A surface Ti atom (bonded to 5 N, and to N of the adsorbate; 0.1 Å below the adsorbate-free surface's top heavy atom; one of 2 alike) beside the adsorbed product of the step SiH2(NEt2)2 → SiH2(NEt2)* + NEt2* on bare TiN (100) substrate (θ = 0.86 nm⁻²) was studied in r2SCAN ΔSCF on r2SCAN+rVV10 geometries (remark: its lab check passed, but had no case like this; the program warned about the relaxation's electronic state; its calibration, in a metal, may not carry over; the product may have lower forms), where its Ti 2p3/2 BE (vs. EF, one-point calibration to experiment) equals 454.78 eV.